Simulation summary

thermal ALD of TiN on N/Ti-terminated TiN(100) from Ti(N(CH3)2)3Cp, then NH3, then H2 (doses: 10 Pa for 2 s then 100 Pa for 10 s then 100 Pa for 10 s, with 5 s purges) was studied in a mean-field microkinetic model on r2SCAN+rVV10//rev-vdW-DF2 (worse than guessing on published processes) (remark: this model missed its lab check; the model lacks some of a nitride's states, so a lack of growth may be false; growth from the precursor alone may be false; the model has no sink for the precursor's carbon, so any that stays limits growth; no growth of TiN, with solid C favoured; that may be false, as this functional puts deposition too far uphill), where its net GPC (N, 300 °C) equals 0.035 atoms/nm² and its net GPC (Ti, 300 °C) equals 0.035 atoms/nm².